Simulation summary

HSE06 on r2SCAN geometries gives an O atom (neighbours Zn at 1.88 Å (which has 4 O), In at 2.06 Å (5 O), In at 2.13 Å (6 O); 3.4 Å from the defect) at an O vacancy (charge +1; the missing O was bonded to 2 In and 1 Ga; nearest metals Ga at 1.3 Å, In at 1.9 Å, In at 2.7 Å, Ga at 3.3 Å and Zn at 3.6 Å) in amorphous InGaZnO₄ with a low mass density of 5.53 g cm⁻³ (remark: a learned potential made the glass; this form is never the stable one in HSE06) a l = 0 component of the spin population in the atom's PAW augmentation sphere of 0.004 electrons and an α minus β p-electron population in the atom's PAW sphere of 0.050 electrons. GGA-PBEsol predicts that the ledge along [1-11] on the (110)-oriented surface of Al1 Ni1 [No. 221] (no reconstruction, monolayer-high, from the (4 3 -1) vicinal surface with 8.2 Å wide terraces) (remark: the same calculation in r2SCAN+rVV10 missed its lab check) has a ledge formation energy per edge repeat unit of 695 meV and a step energy per unit length of 140.1 meV/Å. B3LYP-D4/C-PCM predicts that the second intermediate species in hydrolytic Si–N bond scission aided by H₃PO₄ in Si(NH₂)₂F-N(SiH₃)₂ (a molecular model of silicon nitride) in aqueous medium (3 further explicit waters, etchant at 1 mol/L, associative path; at this point: adduct) has an interatomic distance r(Si-N) for the bond to the departing group of 1.744 Å, a new-bond length d(Si–O) of 1.690 Å and a ∠(new ligand–central atom–leaving group) of 120 degrees. r²SCAN gives a Cr interstitial defect (Crᵢ) in B-Ta₂O₅ a QTAIM charge of the Cr atom with the defect in the 0 charge state of 1.24 e. r2SCAN ΔSCF on HSE06 geometries gives a Ga atom (bonded to 4 N at 1.95 to 1.97 Å; 3.4 Å from the defect's centre; 6.1 Å into the Al0.25Ga0.75N from the interface at the N face (000-1) of GaN) at interstitial H (charge +1; 4.9 Å into the Al0.25Ga0.75N from the interface at the N face (000-1) of GaN) in a stack of epitaxial Al₀.₂₅Ga₀.₇₅N on GaN(0001) with no misfit strain relaxation (remark: atoms' shifts narrowly missed their lab check; one small model of the interface; the alloy is an ordered stand-in) an EB(Ga 2p, with defect) − EB(Ga 2p, same atom without defect) of 0.36 eV. RPBE + harmonic transition-state theory on rescaled rev-vdW-DF2 geometries and vibrations gives diffusion of subsurface C toward the stepped Ir(211) surface (1.4 C atoms/nm², from the lowest-energy site at a depth of 2.15–4.3 Å to the lowest-energy site within 2.15 Å below the surface) a log10 of the rate coefficient in 1/s at 200 °C of -2.0, a log10 of the rate coefficient in 1/s at 300 °C of 0.6 and a log10 of the rate coefficient in 1/s at 400 °C of 2.4. scalar-relativistic CCSD(T) gives the isolated neutral F–Al diatomic system (lowest electronic state found, relative to the separated-atom limit) (remark: not checked against measurements) an interaction energy at a separation of 0.35 Å of 815.7 eV, an interaction energy at a separation of 0.4 Å of 573.9 eV, an interaction energy at a separation of 0.45 Å of 415.3 eV, an interaction energy at a separation of 0.5 Å of 309.1 eV, an interaction energy at a separation of 0.6 Å of 186.0 eV and an interaction energy at a separation of 0.7 Å of 122.9 eV. HSE06-D3(BJ)//r2SCAN+rVV10 predicts that the reaction OH* + aniline → NHPh* + H2O (surface group's replacement) on hydroxylated (001) surface of anatase TiO₂, bearing 4.7 terminal OH groups per square nanometre (in-plane supercell area 1.28 nm²) (remark: not checked against measurements) has a binding energy before reaction (negative if bound) of -1.19 eV, an E(separated products) − E(separated reactants) of 0.28 eV, a ΔE_rxn from the separated reactants to the adsorbed products, prior to desorption of 0.03 eV and an E_des (product) of 0.26 eV. harmonic transition-state theory on RPBE//rev-vdW-DF2 predicts that the reaction Rh(EtCp)(chd)* → Rh(cyclo[CH2CHCHCHCHCH])(EtCp)* + H* on Rh(211) (chd: 1,3-cyclohexadiene) (remark: further bonds break past the saddle) has a 200 °C forward rate constant, log10(k/s⁻¹) of 8.0, a 300 °C forward rate constant, log10(k/s⁻¹) of 8.9, a 400 °C forward rate constant, log10(k/s⁻¹) of 9.6 and a log10 of the probability of reaction per surface impingement from the gas at 300 °C of -5.2. B2GP-PLYP-D3(BJ)//ωB97X-D3(BJ) predicts that the electron-attachment-induced fragmentation of vapor-phase TiH₂Cl into TiHCl⁻ and neutral H (remark: not checked against measurements; a ground state's spin is unsure) has a thermodynamic threshold (T = 0 K) of 1.61 eV. r2SCAN with semicore states gives a Ga atom (bonded to 6 O at 1.90 to 2.33 Å) in amorphous In-Ga oxide (In:Ga = 1:2) (defect-free, quenched sample 2) (remark: such values missed their lab check; a learned potential made the glass) a ⁷¹Ga quadrupolar coupling constant C_Q of 32.7 MHz. GGA-PBEsol predicts that SrTiO₃ perovskite ((111) film clamped to the lattice of SrNbO3, space group Cc, pseudocubic axes a ≤ b ≤ c, single domain at 0 K and fixed strain) (remark: the same calculation in r2SCAN+rVV10 missed its lab check; the cell is polar, so this may be a frozen ferroelectric's response; omits the quantum motion that keeps real SrTiO3 non-polar) has a lowest principal value of the static dielectric constant κ of 50.5, a middle eigenvalue of ε_static of 60.9 and a largest eigenvalue of the static dielectric tensor of 145.